When the recoil ejection of F from the surface of initially bare Si(100), with buckled dimers (p(2×2)), then modified (added HF: 3.4 per nm²) (kick along the outward normal to the F atom, which has 1 F-Si bond to the surface and is outermost, 1.18 nm² cell at 0 K, one trajectory after a recoil of 6.819 eV) is calculated with r2SCAN molecular dynamics, the out-of-plane kinetic energy of the fluorine atom at 6.76 fs is 5.22 eV, the out-of-plane kinetic energy of the fluorine atom at 14.87 fs is 3.35 eV, the out-of-plane kinetic energy of the fluorine atom at 23.87 fs is 2.12 eV, the out-of-plane kinetic energy of the fluorine atom at 35.87 fs is 1.34 eV, the out-of-plane kinetic energy of the fluorine atom at 50.87 fs is 0.92 eV and the out-of-plane kinetic energy of the fluorine atom at 67.37 fs is 0.74 eV.

We ran r2SCAN molecular dynamics on the recoil ejection of F from the surface of (111) surface of copper, initially bare, with 4.6 fluorine atoms added per square nanometer (single trajectory, topmost F bonded to 3 Cu atoms of the slab and given 4.279 eV of kinetic energy along the outward normal, 0.66 nm² supercell, T = 0 K) (remark: the fragment may still share charge with the slab where its flight was stopped) and found that its out-of-plane kinetic energy of the fluorine atom at 8.35 fs is 3.53 eV, its out-of-plane kinetic energy of the fluorine atom at 18.13 fs is 2.36 eV, its out-of-plane kinetic energy of the fluorine atom at 28.1 fs is 1.58 eV and its out-of-plane kinetic energy of the fluorine atom at 42.79 fs is 1.10 eV.